DFT results

At the r2SCAN+rVV10 level, Mg in an interstitial position in AlIn3As4 (P-43m, No. 215) (ordered phase of the alloy) shows a Bader charge on Mg for defect charge state q = +2 of 1.63 e. According to HSE06 at r2SCAN's lattice, F on the C site in 4H-silicon carbide (4H polytype, charge 0, Cs symmetry, local vibrational mode: the only one, mainly a stretch of Si-F, in a phonon gap) (remark: its lab check passed, but had no case like this) has a harmonic wavenumber of 682 1/cm. According to RPBE//rev-vdW-DF2, RhH(CO)4(g) + 9/2 O3(g) = Rh(s) + 4 CO2(g) + 9/2 O2(g) + 1/2 H2O(g) (remark: this method missed its lab check, putting depositions too far uphill) has a reaction energy (electronic) of -17.88 eV, a free energy change of the reaction at 200 °C, 1 bar of each gas of -19.59 eV, a free energy change of the reaction at 300 °C, 1 bar of each gas of -19.99 eV and a free energy change of the reaction at 400 °C, 1 bar of each gas of -20.37 eV. According to r2SCAN, As on O's site in alpha-quartz SiO2 (P3221) (charge +1, atom: As with 2 Si at 2.32 to 2.34 Å and 4 O at 2.64 to 2.96 Å, part of the defect) (remark: the ground state's spin is unsure) has a ground-state Bader charge of As of -0.41 e. According to RPBE//r2SCAN+rVV10, the reaction W(CO)6 → W(CO)5* + CO* on bare TiN(100) (1.16 nm² cell) (remark: r2SCAN+rVV10 missed its lab check on barriers) has an activation energy from the adsorbed state of 0.47 eV and an ETS relative to the separated reactants of 1.25 eV. At the rev-vdW-DF2 level, CHC* on O-precovered Ru(0001), 11.8 O nm⁻² (supercell area of 1.02 nm²) (remark: this method missed its lab check on clean surfaces) shows a ΔE_form (ref. CH4(g) and H2(g)) of 3.64 eV and an adsorption energy relative to that on the clean surface (positive = destabilized) of 1.81 eV. At the RPBE//r2SCAN+rVV10 level, the reaction Cl(g) → Cl(surface) on initially unpassivated cubic TaN(100) with chlorine adsorbed to an areal density of 20.8 atoms/nm² (0.77 nm² supercell) (remark: not checked against measurements; a rebuilt layer, which a real surface needn't reach; r2SCAN+rVV10's magnetism here may be an artefact; the slab may be too thin; the starting surface has a lower form) shows a ΔEr averaged over coverage from 0 to this value of -3.01 eV. At the PBEsol on r2SCAN geometries level, the model's 42 Hf atoms bonded to seven O in the monoclinic HfO2(010) in a stack of monoclinic HfO2(010) between W(110) electrodes (remark: atoms' shifts narrowly missed their lab check; one small model of the interface; the shift's zero is unsure by a few tenths of an eV; the frozen core made Hf's shifts 21% too large in test molecules) shows a mean ΔEB(Hf 4f) (initial state, relative to mean EB at 3–5.5 Å from the metal in monoclinic HfO2(010)) of -0.01 eV, a minimum initial-state Hf 4f core-level shift relative to the mean line position 3 to 5.5 Å from the metal in monoclinic HfO2(010) of -0.57 eV and a max ΔBE_initial(Hf 4f) vs. the m-HfO2(010) average at 3–5.5 Å from the metal of 0.28 eV.